{"compound": "Zr3N4", "space_group": "R-3m, rhombohedral", "system": "+1.6% isotropic strain within the (0001) plane", "method": "GW (G0W0@HSE06)", "theoretical Eg [eV]": 1.74, "expt.": "unstrained Zr3N4 (cubic Th3P4 type, I-43d): band gap 1.6 eV (direct; spectroscopy combined with theory, soft X-ray spectroscopy)"}